## SrLi2Na2P2 (space group R-3m)
HSE12s results
computed smallest direct gap: 1.880 eV

## Ga3Pd2RhMg3 (space group P-62m), substitutional Cu impurity at the Mg site, 1 in every 9 substituted
PBEsol+DMFT results
largest lasting moment of a d shell in the paramagnet: 0.080 μB
largest instantaneous moment of a d shell: 1.130 μB